- tetragonal ordered Cd0.2Mg0.8S0.4Se0.6 (I-4m2, No. 119): PBEsol electron effective mass 0.19 m_e
- orthorhombic BaZnPbGa2 intermetallic (Imm2, No. 44): HSE06 (remark: without LO-TO splitting) highest zone-center phonon 199 cm-1
- trigonal scandium titanium tin nitride Sc3TiSn2N2 (P3m1, No. 156): LDA density of states within about 0.2 eV of the Fermi level 0.406 states/eV per atom
- arsenopyrite-type IrN2, uniaxial strain ε = -1% along [010]: HSE06 lattice constant a 4.824 Å, lattice constant b 4.836 Å, lattice constant c 4.865 Å, density 13.55 g/cm³, mean distance to the nearest neighbour 1.613 Å, shortest distance from Ir to its first shell of neighbours 2.020 Å
- Mo3Co4Sn2 (P-3m1), +2.25% shear strain between [1-100] and [0001]: PBEsol density of states within about 0.2 eV of the Fermi level 1.086 states/eV per atom, spin polarisation near the Fermi level -23.26 %, largest spin moment on one atom 1.347 μB, energy relative to the unstrained cell -0.046 meV/atom, shear stress -0.131 GPa
- trigonal Cs2TeO3 (P321, No. 150): evGW@r2SCAN calculated smallest direct gap 6.476 eV
- ZrAl3-type MnPd3: HSE06 (remark: not the ground state) calculated band gap 0.00 eV
- tetragonal WRu2Ni3Al4 intermetallic (P4mm, No. 99), uniaxial strain ε = +3% along [110]: r2SCAN mean transverse strain -0.723 %
- pseudobrookite-type Sc2TiO5, (001) plane strained biaxially by +1.6%: HSE06 calculated band gap 4.83 eV
- Ca3Sc2O6 (I4/mmm): vdW-DF3-opt1 (remark: without LO-TO splitting) highest zone-center phonon 716 cm-1
- rhombohedral iron bismuth lead oxide FeBi2PbO6 (R3, No. 146), ordered R3 structure with 29% unlike-atom pairs: PBEsol largest spin moment on one atom 1.650 μB
- tetragonal NbRu3 intermetallic (I4/mmm, No. 139), uniaxial strain ε = -2.4% along [001]: optB88-vdW volume 14.7 Å³/atom
- Zr4SnC2Sb (P-6m2): AM05 density of states within about 0.2 eV of the Fermi level 0.489 states/eV per atom
- monoclinic AlNbO4, uniaxial strain ε = -0.8% along [010]: AM05 hole mass (harmonic mean over directions) 2.761 m_e
- hexagonal sodium oxide Na2O (P6_3mc, No. 186): r2SCAN+rVV10 (remark: doubtful: it includes the strain energy of another functional's geometry) energy relative to the R-3m structure 0.94 meV/atom
- tetragonal cobalt copper nitride Co7CuN2 (P4/mmm, No. 123): HSE12s magnetic moment 1.24 μB/atom